Computed values

Q: What does r2SCAN give for FeNi2 in C2/m?
A: The electron occupation of the 3d subshell per iron atom is 6.6, the Fe 3d-band center vs. E_F (occupied states) is -3.57 eV, the electron occupation of the 3d subshell per nickel atom is 8.8 and the Ni 3d-band center vs. E_F (occupied states) is -2.47 eV.

Q: What does r2SCAN+U give for CrV3O8 in Cm?
A: The ΔE_hull is 28 meV/atom and the ρ_calc is 4.06 g/cm³.

Q: What does r2SCAN+rVV10 give for Ca(O2)Cl2 in C2/m?
A: The E_form is -1.7 eV/atom.
In experiments on Ca(O2)Cl2 (phase not stated), the formation enthalpy is -178.6 kcal/mol, or -1.549 eV/atom (298 K).

Q: What does r2SCAN+U give for Ba3NiRuSbO9 in P-3m1?
A: The ΔE_hull is 0.0 meV/atom, the ρ_calc is 6.66 g/cm³ and the ΔE_f with SOC is -2.252 eV/atom.

Task: estimate the r2SCAN+rVV10 shifted to the HSE06 gap result for Ag3In2GaSe6 in C2.
Answer: real part of the refractive index for E ∥ b at 589 nm 2.85, refractive index at 589 nm in a direction 5° from the a axis 2.96 and refractive index at 589 nm approximately along c* 2.97

Q: What does HSE06 give for Na2Mg(SO4)2·4H2O in P21/c?
A: The calculated min. direct gap is 7.28 eV and the calculated band gap including spin-orbit coupling is 7.28 eV.

Q: What does r2SCAN+rVV10 give for C5H10ClN3 in P21/c?
A: The energy separation between the two highest valence bands is 0.00 eV.

Q: What does r2SCAN give for TiNbGe in I4/mmm?
A: The ω_p is 4.21 eV, the root mean square (RMS) electron velocity on the Fermi surface is 4.61 ×10⁵ m/s, the electrical resistivity times electron MFP is 13.4 ×10⁻¹⁶ Ω m², the lowest free-carrier plasma energy is 3.65 eV, the maximum plasma frequency is 4.46 eV and the product of bulk resistivity and mean free path (ρ_0λ) along the optimal axis is 12.3 ×10⁻¹⁶ Ω m².

Task: estimate the r2SCAN+U shifted to the HSE06 gap result for K2Co3O6 in C2.
Answer: direct absorption onset at α = 1 μm⁻¹ 2.88 eV, calculated E_onset − E_g 0.05 eV, direct absorption onset at α = 10 μm⁻¹ 3.06 eV, direct-transition absorption coefficient α(589 nm) 0.00 per μm and ideal solar cell efficiency for a 0.5 μm thick absorber with direct absorption only 5.8 %

Task: estimate the r2SCAN result for La6CS5 in C2/m.
Answer: unscreened Drude ħω_p 3.96 eV, minimum unscreened plasma energy over polarizations 3.79 eV, position of the lowest plasmon resonance 11.83 eV, opaque-surface solar absorptance α_sol 52 %, daylight transmission at 10 nm thickness 75 % and width of the hyperbolic region 0.00 eV

Q: What does r2SCAN give for VFe2Pd9 in P4/mmm?
A: The ρλ along the worst axis is 32.1 ×10⁻¹⁶ Ω m² and the spin polarization of the current is 22 %.

Task: estimate the r2SCAN+rVV10 result for K2CuMnSe4 in Fddd.
Answer: Cu 3d projected DOS at the Fermi level (states/eV per Cu atom) 0.082, Mn 3d projected DOS at the Fermi level (states/eV per Mn atom) 0.094 and Se 4p projected DOS at the Fermi level (states/eV per Se atom) 0.078

Task: estimate the r2SCAN+rVV10 result for Sr4GeI4 in C2/m.
Answer: E_form -1.6 eV/atom

Q: What does r2SCAN+rVV10 give for GaGeAsSe in P3m1?
A: The hole effective mass in the ab plane is 1.2 m0 and the hole effective mass along the c axis is 0.11 m0.

Q: What does r2SCAN+U give for Ca3Co4O9 in P1?
A: The mean atomic volume is 13 Å³/atom.

Q: What does r2SCAN+rVV10 give for La3Se2S in I4/mmm?
A: The ρλ along the worst axis is 16.4 ×10⁻¹⁶ Ω m².

Task: estimate the r2SCAN result for SnRuSe in P21/c.
Answer: E_form -0.3 eV/atom

Q: What does r2SCAN give for Nb5Ga13 in Cmmm?
A: The reflectance at 450 nm is 51 %, the reflectance at 550 nm is 48 %, the reflectance at 633 nm is 50 % and the reflectance at 650 nm is 50 %.

Task: estimate the r2SCAN+U+rVV10 shifted to the HSE06 gap result for Cs2CoBr4 in P21/m.
Answer: zero-frequency electronic refractive index 1.72, ε_inf 2.97, n at 589 nm 1.76, optical anisotropy Δn in the long-wavelength limit 0.005, birefringence at a wavelength of 589 nm 0.006 and Abbe number V_d 32

Q: What does r2SCAN give for hanawaltite (Hg7O3Cl2)?
A: The calculated min. direct gap is 1.25 eV and the calculated band gap including spin-orbit coupling is 1.26 eV.

Q: What does r2SCAN+rVV10 give for BaAgCrTe3 in P21/m?
A: The ΔE_hull is 29 meV/atom, the E_coh is 3.67 eV/atom, the ρ_calc is 6.54 g/cm³ and the ΔE_f with SOC is -0.888 eV/atom.

Q: What does r2SCAN give for BaPt2Ge2 in C2/c?
A: The average interband ε₂ between 800 and 2500 nm is 25.

Task: estimate the r2SCAN result for Ca3Zn6Ge5 in Pmmn.
Answer: electron occupation of the 3d subshell per zinc atom 10, Zn 3d-band center vs. E_F (occupied states) -7.74 eV, electron occupation of the 4s subshell per germanium atom 1.7, Ge 4s-band center vs. E_F (occupied states) -8.62 eV, electron occupation of the 4p subshell per germanium atom 4.0 and Ge 4p-band center vs. E_F (occupied states) -2.76 eV

Q: What does r2SCAN give for CuInF5 in C2/c?
A: The average electron effective mass is 12.00 m0.

Q: What does r2SCAN+rVV10 give for AgSbSe2 in C2/c?
A: The ΔE_hull is 0.0 meV/atom, the E_coh is 3.07 eV/atom, the ρ_calc is 6.36 g/cm³ and the ΔE_f with SOC is -0.225 eV/atom.
When AgSbSe2 (Fm-3m) is measured, the formation enthalpy is -91 kJ/mol (298 K, EMF). When AgSbSe2 (halite, Fm-3m) is measured, the density is 6.6 g/cm³.

Task: estimate the r2SCAN result for BaAu4Bi in F-43m.
Answer: E_form -0.4 eV/atom

Q: What does r2SCAN+rVV10 give for Sr2IrN in I-42d?
A: The electron occupation of the 5d subshell per iridium atom is 7.8, the Ir 5d-band center vs. E_F (occupied states) is -3.02 eV, the electron occupation of the 2p subshell per nitrogen atom is 4.3 and the N 2p-band center vs. E_F (occupied states) is -5.07 eV.

Q: What does r2SCAN give for YCoZn in C2/m?
A: The saturation magnetization is 0.19 T and the spin polarization at the Fermi level is 4 %.

Task: estimate the r2SCAN result for MoAl in P4/nmm.
Answer: bulk modulus 178 GPa

Task: estimate the r2SCAN+rVV10 result for CsYbS2 in P63/mmc.
Answer: ratio of bulk modulus to shear modulus 1.72, longitudinal elastic wave velocity (v_l) 3.82 km s⁻¹, transverse sound velocity 2.19 km s⁻¹, mean sound speed 2.43 km s⁻¹, θ_D 239 K and minimum lattice thermal conductivity κ_min 0.50 W m⁻¹ K⁻¹

Q: What does r2SCAN+U give for BaFe2O4 in P6322?
A: The linear pressure coefficient of E_g is 5.8 meV/GPa, the calculated band-gap deformation potential dE_g/d ln V is -0.45 eV, the calculated rate of change of the minimum vertical gap with the natural logarithm of volume is 0.03 eV, the volume scaling exponent of the magnetic moment is 0.11 and the modulus of hydrostatic compression is 76.6 GPa.

Q: What does r2SCAN give for Cu5Ag in Pmmm?
A: The average interband ε₂ between 800 and 2500 nm is 5.5.